Calculated properties

HSE06@PBE predicts that a (010)-oriented surface of polar orthorhombic HfO<sub>2</sub> (space group Pca2<sub>1</sub>) (5.0 Å slab) has a computed energy band gap of 5.3 eV. In the lab, bulk HfO2 (monoclinic, P21/c) shows a band gap of 5.7 eV.

GGA-PBEsol gives the (10-10) surface of NiAs-type ScTe (space group P63/mmc) (14.0 Å film) a computed energy band gap of 0.0 eV.

vdW-DF predicts that the (001) surface of MgO (space group Fm-3m) (8.5 Å film) has a computed energy band gap of 3.7 eV. In experiments on bulk MgO (rock-salt, Fm-3m), the band gap is 8.0 eV (approximate value).

HSE06 predicts that Ge3SnSi2N8 (space group Pm) has a computed energy band gap of 3.4 eV.

GGA-PBEsol predicts that a (11-20)-oriented surface of AsCd<sub>2</sub>Cl (space group P3m1) (4.4 Å slab) has a computed energy band gap of 1.8 eV.

GGA-PBEsol gives the (010) surface of In2GaAsP2 (space group Cc) (18.5 Å film) a computed energy band gap of 0.9 eV.

LDA predicts that the (010) surface of SnSi2Ge3 (space group Imm2) (12.0 Å film, hydrogen-capped) has a computed energy band gap of 0.5 eV.

GGA-PBE gives a (11-20)-oriented surface of MoN<sub>4</sub>Nb<sub>2</sub>Ti (space group P-6m2) (4.4 Å slab) a computed energy band gap of 0.0 eV.